Computed values

When La2O9Si3 (space group #176) (calculated at 300 K) is calculated with DFT (r2SCAN), the 50% thermal conductivity accumulation frequency at 100 nm grain size is 70 1/cm and the 90% thermal conductivity accumulation frequency at 100 nm grain size is 399 1/cm. We ran DFT (r2SCAN) on BCuSe2 (space group #33) (calculated at 600 K) and found that its 50% thermal conductivity accumulation frequency at 100 nm grain size is 52 1/cm and its 90% thermal conductivity accumulation frequency at 100 nm grain size is 163 1/cm. We ran DFT (r2SCAN) on BeMgSe2 (space group #122) (calculated at 300 K) and found that its 50% thermal conductivity accumulation frequency at 100 nm grain size is 82 1/cm and its 90% thermal conductivity accumulation frequency at 100 nm grain size is 149 1/cm. When M'-HoO4Ta (calculated at 300 K) is calculated with DFT (r2SCAN), the 50% thermal conductivity accumulation frequency at 100 nm grain size is 85 1/cm and the 90% thermal conductivity accumulation frequency at 100 nm grain size is 365 1/cm. We ran DFT (r2SCAN) on FO4Sb3 (space group #14) (calculated at 300 K) and found that its 50% thermal conductivity accumulation frequency at 100 nm grain size is 35 1/cm and its 90% thermal conductivity accumulation frequency at 100 nm grain size is 220 1/cm. We ran DFT (r2SCAN) on Al2Se6Zn3 (space group #146) (calculated at 600 K) and found that its 50% thermal conductivity accumulation frequency at 100 nm grain size is 43 1/cm and its 90% thermal conductivity accumulation frequency at 100 nm grain size is 89 1/cm. We ran DFT (r2SCAN) on Hf7TiO16 (space group P-1) (at 300 K) and found that its 50% thermal conductivity accumulation frequency at 100 nm grain size is 71 1/cm and its 90% thermal conductivity accumulation frequency at 100 nm grain size is 231 1/cm. When ZnCoFe4O8 (space group F-43m) (at 600 K) is calculated with r2SCAN+U, the 50% thermal conductivity accumulation frequency at 100 nm grain size is 89 1/cm and the 90% thermal conductivity accumulation frequency at 100 nm grain size is 241 1/cm.